crystal	system	method	remark	result
an isolated pair of neutral Na and Os atoms	lowest electronic state found, relative to the separate atoms	scalar-relativistic PBE0	not checked against measurements	interaction potential at an internuclear distance of 0.25 Å 7963.5 eV; interaction potential at an internuclear distance of 0.3 Å 5072.5 eV; interaction potential at an internuclear distance of 0.35 Å 3385.9 eV; interaction potential at an internuclear distance of 0.4 Å 2354.9 eV; interaction potential at an internuclear distance of 0.45 Å 1684.8 eV; interaction potential at an internuclear distance of 0.5 Å 1223.5 eV
Ge + Lu system (two neutral atoms in free space)	lowest electronic state found, relative to the separate atoms	scalar-relativistic CCSD(T)	not checked against measurements	interaction potential at an internuclear distance of 1.6 Å 11.95 eV; interaction potential at an internuclear distance of 1.8 Å 4.302 eV; interaction potential at an internuclear distance of 2 Å 0.847 eV; interaction potential at an internuclear distance of 2.2 Å -1.153 eV; interaction potential at an internuclear distance of 2.4 Å -2.147 eV
Ir + Au system (two neutral atoms in free space)	lowest electronic state found, relative to the separate atoms	scalar-relativistic PBE0	not checked against measurements	interaction potential at an internuclear distance of 1 Å 331.9 eV; interaction potential at an internuclear distance of 1.1 Å 206.3 eV
an isolated pair of neutral V and Ga atoms	lowest electronic state found, relative to the separate atoms	scalar-relativistic MP2	not checked against measurements; far from CCSD(T), as second order isn't enough	interaction potential at an internuclear distance of 1.6 Å 5.381 eV
N + Si system (two neutral atoms in free space)	lowest electronic state found, relative to the separate atoms	scalar-relativistic PBE0	not checked against measurements	interaction potential at an internuclear distance of 0.1 Å 7482.2 eV; interaction potential at an internuclear distance of 0.125 Å 5256.1 eV; interaction potential at an internuclear distance of 0.2 Å 2358.1 eV; interaction potential at an internuclear distance of 0.25 Å 1539.9 eV; interaction potential at an internuclear distance of 0.3 Å 1038.6 eV; interaction potential at an internuclear distance of 0.35 Å 716.7 eV
Br + In system (two neutral atoms in free space)	lowest electronic state found, relative to the separate atoms	scalar-relativistic LDA	not checked against measurements	interaction potential at an internuclear distance of 2.2 Å -4.098 eV
Cu + Cd system (two neutral atoms in free space)	lowest electronic state found, relative to the separate atoms	scalar-relativistic CCSD(T)	not checked against measurements	interaction potential at an internuclear distance of 0.8 Å 385.8 eV; interaction potential at an internuclear distance of 0.9 Å 243.4 eV; interaction potential at an internuclear distance of 1 Å 156.0 eV; interaction potential at an internuclear distance of 1.1 Å 100.6 eV; interaction potential at an internuclear distance of 1.2 Å 64.20 eV; interaction potential at an internuclear distance of 1.3 Å 40.60 eV
an isolated pair of neutral Na and Tc atoms	lowest electronic state found, relative to the separate atoms	scalar-relativistic LDA	not checked against measurements	interaction potential at an internuclear distance of 1.8 Å 2.496 eV; interaction potential at an internuclear distance of 2 Å 0.548 eV; interaction potential at an internuclear distance of 2.2 Å -0.506 eV; interaction potential at an internuclear distance of 2.4 Å -1.052 eV
F + Lu system (two neutral atoms in free space)	lowest electronic state found, relative to the separate atoms	scalar-relativistic MP2	not checked against measurements	interaction potential at an internuclear distance of 0.5 Å 924.0 eV; interaction potential at an internuclear distance of 0.6 Å 500.6 eV; interaction potential at an internuclear distance of 0.7 Å 275.5 eV; interaction potential at an internuclear distance of 0.8 Å 155.1 eV; interaction potential at an internuclear distance of 0.9 Å 89.45 eV; interaction potential at an internuclear distance of 1 Å 52.31 eV
He + V system (two neutral atoms in free space)	lowest electronic state found, relative to the separate atoms	scalar-relativistic CCSD(T)	not checked against measurements	interaction potential at an internuclear distance of 0.3 Å 489.4 eV; interaction potential at an internuclear distance of 0.35 Å 336.7 eV; interaction potential at an internuclear distance of 0.4 Å 237.7 eV; interaction potential at an internuclear distance of 0.45 Å 172.3 eV; interaction potential at an internuclear distance of 0.5 Å 127.9 eV; interaction potential at an internuclear distance of 0.6 Å 75.45 eV
Li + Rh system (two neutral atoms in free space)	lowest electronic state found, relative to the separate atoms	scalar-relativistic ωB97M-V	not checked against measurements	interaction potential at an internuclear distance of 0.35 Å 807.6 eV; interaction potential at an internuclear distance of 0.4 Å 565.8 eV; interaction potential at an internuclear distance of 0.45 Å 404.4 eV; interaction potential at an internuclear distance of 0.5 Å 295.1 eV; interaction potential at an internuclear distance of 0.6 Å 166.1 eV; interaction potential at an internuclear distance of 0.7 Å 98.27 eV
an isolated pair of neutral Sr and Hg atoms	lowest electronic state found, relative to the separate atoms	scalar-relativistic LDA	not checked against measurements	interaction potential at an internuclear distance of 2.4 Å 1.658 eV; interaction potential at an internuclear distance of 2.6 Å 0.693 eV; interaction potential at an internuclear distance of 2.8 Å 0.173 eV; interaction potential at an internuclear distance of 3 Å -0.094 eV; interaction potential at an internuclear distance of 3.25 Å -0.234 eV; interaction potential at an internuclear distance of 3.5 Å -0.266 eV
Ne + Ge system (two neutral atoms in free space)	lowest electronic state found, relative to the separate atoms	scalar-relativistic PBE0	not checked against measurements	interaction potential at an internuclear distance of 1 Å 49.19 eV; interaction potential at an internuclear distance of 1.1 Å 29.93 eV; interaction potential at an internuclear distance of 1.2 Å 18.58 eV; interaction potential at an internuclear distance of 1.3 Å 11.78 eV; interaction potential at an internuclear distance of 1.4 Å 7.629 eV; interaction potential at an internuclear distance of 1.5 Å 5.031 eV
He + Ru system (two neutral atoms in free space)	lowest electronic state found, relative to the separate atoms	scalar-relativistic CCSD(T)	not checked against measurements	interaction potential at an internuclear distance of 0.8 Å 40.67 eV; interaction potential at an internuclear distance of 0.9 Å 24.94 eV; interaction potential at an internuclear distance of 1 Å 15.31 eV; interaction potential at an internuclear distance of 1.1 Å 9.376 eV; interaction potential at an internuclear distance of 1.2 Å 5.779 eV; interaction potential at an internuclear distance of 1.3 Å 3.638 eV
an isolated pair of neutral He and Cs atoms	lowest electronic state found, relative to the separate atoms	scalar-relativistic PBE0	not checked against measurements	interaction potential at an internuclear distance of 0.1 Å 7344.6 eV; interaction potential at an internuclear distance of 0.125 Å 5092.6 eV; interaction potential at an internuclear distance of 0.15 Å 3735.7 eV; interaction potential at an internuclear distance of 0.2 Å 2230.7 eV; interaction potential at an internuclear distance of 0.25 Å 1428.3 eV; interaction potential at an internuclear distance of 0.3 Å 955.5 eV
Al + Rh system (two neutral atoms in free space)	lowest electronic state found, relative to the separate atoms	scalar-relativistic Hartree-Fock	not checked against measurements	interaction potential at an internuclear distance of 0.2 Å 10616.1 eV; interaction potential at an internuclear distance of 0.25 Å 6506.9 eV; interaction potential at an internuclear distance of 0.3 Å 4267.1 eV; interaction potential at an internuclear distance of 0.35 Å 2966.7 eV; interaction potential at an internuclear distance of 0.4 Å 2129.3 eV; interaction potential at an internuclear distance of 0.45 Å 1528.9 eV
He + Tc system (two neutral atoms in free space)	lowest electronic state found, relative to the separate atoms	scalar-relativistic ωB97M-V	not checked against measurements	interaction potential at an internuclear distance of 0.3 Å 776.8 eV; interaction potential at an internuclear distance of 0.35 Å 549.9 eV; interaction potential at an internuclear distance of 0.4 Å 393.8 eV; interaction potential at an internuclear distance of 0.45 Å 285.3 eV; interaction potential at an internuclear distance of 0.5 Å 209.4 eV; interaction potential at an internuclear distance of 0.6 Å 117.8 eV
Be + Xe system (two neutral atoms in free space)	lowest electronic state found, relative to the separate atoms	scalar-relativistic ωB97M-V	not checked against measurements	interaction potential at an internuclear distance of 0.4 Å 896.1 eV; interaction potential at an internuclear distance of 0.45 Å 672.0 eV; interaction potential at an internuclear distance of 0.5 Å 512.6 eV; interaction potential at an internuclear distance of 0.6 Å 307.7 eV; interaction potential at an internuclear distance of 0.7 Å 191.7 eV; interaction potential at an internuclear distance of 0.8 Å 125.5 eV
an isolated pair of neutral He and Bi atoms	lowest electronic state found, relative to the separate atoms	scalar-relativistic Hartree-Fock	not checked against measurements; lacks spin-orbit coupling, which matters here	interaction potential at an internuclear distance of 0.6 Å 178.2 eV; interaction potential at an internuclear distance of 0.7 Å 111.8 eV; interaction potential at an internuclear distance of 0.8 Å 72.05 eV; interaction potential at an internuclear distance of 0.9 Å 46.97 eV; interaction potential at an internuclear distance of 1 Å 30.95 eV; interaction potential at an internuclear distance of 1.1 Å 20.72 eV
H + Al system (two neutral atoms in free space)	lowest electronic state found, relative to the separate atoms	scalar-relativistic Hartree-Fock	not checked against measurements	interaction potential at an internuclear distance of 0.25 Å 217.0 eV; interaction potential at an internuclear distance of 0.3 Å 149.7 eV; interaction potential at an internuclear distance of 0.35 Å 109.1 eV; interaction potential at an internuclear distance of 0.4 Å 83.06 eV; interaction potential at an internuclear distance of 0.45 Å 65.28 eV; interaction potential at an internuclear distance of 0.5 Å 52.31 eV
Na + Tl system (two neutral atoms in free space)	lowest electronic state found, relative to the separate atoms	scalar-relativistic ωB97M-V	not checked against measurements; lacks spin-orbit coupling, which matters here	interaction potential at an internuclear distance of 1.5 Å 15.41 eV; interaction potential at an internuclear distance of 1.6 Å 10.70 eV; interaction potential at an internuclear distance of 1.8 Å 5.302 eV; interaction potential at an internuclear distance of 2 Å 2.594 eV; interaction potential at an internuclear distance of 2.2 Å 1.100 eV; interaction potential at an internuclear distance of 2.4 Å 0.252 eV
Si + Nb system (two neutral atoms in free space)	lowest electronic state found, relative to the separate atoms	scalar-relativistic MP2	not checked against measurements	interaction potential at an internuclear distance of 1.2 Å 42.62 eV; interaction potential at an internuclear distance of 1.3 Å 26.42 eV; interaction potential at an internuclear distance of 1.4 Å 16.11 eV; interaction potential at an internuclear distance of 1.5 Å 9.492 eV; interaction potential at an internuclear distance of 1.6 Å 4.956 eV; interaction potential at an internuclear distance of 1.8 Å -0.140 eV
Y + Pt system (two neutral atoms in free space)	lowest electronic state found, relative to the separate atoms	scalar-relativistic ωB97M-V	not checked against measurements	interaction potential at an internuclear distance of 0.35 Å 10269.5 eV; interaction potential at an internuclear distance of 0.4 Å 7069.5 eV; interaction potential at an internuclear distance of 0.45 Å 4959.6 eV; interaction potential at an internuclear distance of 0.5 Å 3512.3 eV; interaction potential at an internuclear distance of 0.6 Å 1883.3 eV; interaction potential at an internuclear distance of 0.7 Å 1090.2 eV
Kr + Ir system (two neutral atoms in free space)	lowest electronic state found, relative to the separate atoms	scalar-relativistic r2SCAN	not checked against measurements	interaction potential at an internuclear distance of 0.35 Å 9438.2 eV; interaction potential at an internuclear distance of 0.4 Å 6492.1 eV; interaction potential at an internuclear distance of 0.45 Å 4577.9 eV; interaction potential at an internuclear distance of 0.5 Å 3256.8 eV; interaction potential at an internuclear distance of 0.6 Å 1715.9 eV; interaction potential at an internuclear distance of 0.7 Å 979.7 eV